Calculated properties

YCrGa5 (P4/mmm, #123), spin-polarized, FM; r²SCAN; average DOS within approximately ±0.4 eV of the Fermi level 0.332 states/eV per atom; spin polarisation near the Fermi level -10.28 %; highest spin moment of any atom 2.807 μ_B
RuCu3Al8 (C222, #21); GGA-PBEsol; average DOS within approximately ±0.4 eV of the Fermi level 0.405 states/eV per atom